DFT results

With the study of doping limits (r²SCAN, against HSE06's band edges), we obtain for zinc-blende AlAs (F-43m) an n-type Fermi-level pinning position below the conduction band edge of -0.57 eV, a p-type doping limit relative to the valence band maximum of -0.33 eV and a higher of the two doping limits, each measured into the gap from its band edge of -0.33 eV.